First-principles data

Crystal & Symmetry & Case & Method & Remark & Result \\
\hline
AgCd2GaS2Se2 & Pm & - & HSE06 & - & computed gap between the highest occupied and lowest unoccupied levels 0.167 eV \\
CsNaMg2Sb2 & P4mm & Sn replacing Sb (site 2 of 2), 1 out of 8 & HSE06 & - & computed gap between the highest occupied and lowest unoccupied levels 0.000 eV; maximum spin magnetic moment on a single atom 0.269 Bohr magnetons \\
orthorhombic AgCNS & - & Ge replacing S, 1 out of 8 & PBEsol & doubtful & computed gap between the highest occupied and lowest unoccupied levels 0.000 eV \\
cinnabar-type CdTe & - & Ga replacing Cd, 1 out of 12 & PBEsol & - & computed gap between the highest occupied and lowest unoccupied levels 0.000 eV \\
InGa3Sb4 & Pmm2 & Ge substituting for Sb (next to 4 Ga), 1 in 16 & WC & - & computed gap between the highest occupied and lowest unoccupied levels 0.000 eV \\
CdFeC2O6 & R-3 & - & HSE06 & - & computed gap between the highest occupied and lowest unoccupied levels 3.303 eV; maximum spin magnetic moment on a single atom 3.706 Bohr magnetons \\
GaI2 & C2 & neutral I-site vacancy (site 2 of 2), supercell size: 48 atoms & PBEsol & - & computed gap between the highest occupied and lowest unoccupied levels 0.496 eV \\
PbSe2 & I4/mcm & - & PBEsol+SOC & - & computed gap between the highest occupied and lowest unoccupied levels 0.000 eV \\